[r²SCAN] CuGa3P2Se2 [P-4m2]: band center ε_3p − E_VBM of occupied P states = -3.98 eV, Se 4p orbital occupancy per atom = 4.6, band center ε_4p − E_VBM of occupied Se states = -3.86 eV